## monoclinic InGa2Al3P6 in Cm
PW91 results
remark: doubtful
effective mass of electrons: 0.36 mₑ

## In3GaSe4 in Pm, sheet, 2 layers
PBE+D3 results
remark: doubtful
ionisation energy: 5.52 eV

## rhombohedral MgZnSiGeO6 in R3
rigid-ion Morse (force field) results
arithmetic mean of the Voigt and Reuss shear moduli: 86.40 GPa
polycrystalline Young's modulus (Hill): 225.5 GPa
elastic stiffness constant C11: 382.7 GPa
elastic stiffness constant C12: 160.5 GPa
elastic stiffness constant C13: 84.64 GPa
elastic stiffness constant C33: 328.8 GPa

## rhombohedral SnGeBi2Sb2S8 in R3m
DFT-PBE results
remark: doubtful: it includes the strain energy of another functional's geometry
mixing enthalpy with respect to R3m SnBiSbS4 and R3m GeBiSbS4: 1.579 meV/atom

## orthorhombic Fe2CoAu in Pmmm
DFT-PBEsol results
a-axis lattice constant: 2.688 angstrom
lattice constant b: 3.474 angstrom
lattice constant c: 5.394 angstrom
density: 12.12 g/cc
⟨d_NN⟩: 2.447 angstrom
shortest interatomic distance: 2.311 angstrom

## Co4Pt2Ni in C2/m, (100) surface, 8.5 Å film
EAM (force field) results
surface energy σ: 2.43 J m⁻²

## monoclinic SnGeTe2 in Cm, In at the Sn position, 1 in 9
DFT-r2SCAN results
remark: doubtful: the cells may differ in a second way, such as a distortion that only some of them made, so their differences needn't come from the stated change
computed widest DOS gap near the Fermi level E_F: 0.315 eV

## Mg7ZnO8 in Cmmm, N substituting for O (site 3 of 4), 1 in 16
DFT (LDA) results
computed widest DOS gap near the Fermi level E_F: 3.463 eV
computed E_gap (HOMO-LUMO): 0.000 eV